{"formula": "monoclinic HfO2", "sg": "P21/c", "case": "vacancy–Y defect pair (V_O–Y_Hf), minimum-energy configuration at every charge state", "xc": "DD-r2SCAN", "remark": "its two charges lie on unlike sites or axes; not checked against measurements", "(+1/0) defect level above the top of the valence band [eV]": 4.28, "∂(ε(+1/0) − E_VBM)/∂P [meV/GPa]": -2, "d[EC − ε(+1/0)]/dP [meV/GPa]": 9}
{"formula": "4 Nb atoms clustered on an α-cristobalite SiO2(101) surface having 4.9 single surface hydroxyls (one OH per Si) per nm²", "case": "unreacted with the surface", "xc": "r2SCAN+rVV10", "remark": "this method missed its lab check; may include a change of the surface itself; rests on an intact structure that is metastable against reacting with the surface; a lower structure may have been missed; the program warned about an electronic state; the heaped form may be barely stable, or a saddle", "ΔE(upright or heaped − flat-lying) [eV]": 0.54}